Computed values

Formula; Case; Functional; Remark; Result
vacuum-separated HfO₂ (010) slab containing 6 cation layers and constructed from the monoclinic structure (space group P21/c); H₂O adsorbed on both faces, 1 per 26 Å² on each; r2SCAN+rVV10; "not checked against measurements; sensitive to the arrangement of H"; "mean bond length of O bound to 2 cations (at the face with the higher vacuum level) 2.01 Å; mean Bader charge of O bound to 2 cations (at the face with the higher vacuum level) -1.26 e; mean bond length of O bound to 3 cations (at the face with the higher vacuum level) 2.13 Å; mean Bader charge of O bound to 3 cations (at the face with the higher vacuum level) -1.32 e; mean bond length of OH bound to 2 cations (at the face with the higher vacuum level) 2.14 Å; mean Bader charge of OH bound to 2 cations (at the face with the higher vacuum level) -0.67 e"
free-standing (111) slab of polar orthorhombic (Pca21) Hf₀.₅Zr₀.₅O₂ with 5 cation layers; spontaneous polarization along c, Hf/Zr/Hf/Zr plane sequence, 1 OH⁻/45 Å² added to the + face, 1 H⁺/45 Å² to the − face; r2SCAN+rVV10; not checked against measurements; "mean bond length of O bound to 2 cations (at the polarization's negative face) 2.00 Å; mean Bader charge of O bound to 2 cations (at the polarization's negative face) -1.27 e; mean bond length of O bound to 3 cations (at the polarization's negative face) 2.15 Å; mean Bader charge of O bound to 3 cations (at the polarization's negative face) -1.34 e; mean bond length of O bound to 4 cations (at the polarization's negative face) 2.18 Å; mean Bader charge of O bound to 4 cations (at the polarization's negative face) -1.33 e"
free-standing (110) slab of polar orthorhombic (Pca21) ZrO₂ with 8 cation layers; bulk spontaneous polarization along [001], 2×1 surface supercell, clean faces; r2SCAN+rVV10; not checked against measurements; "mean bond length of O bound to 2 cations (at the surface) 2.01 Å; mean Bader charge of O bound to 2 cations (at the surface) -1.26 e; mean bond length of O bound to 3 cations (at the surface) 2.12 Å; mean Bader charge of O bound to 3 cations (at the surface) -1.32 e"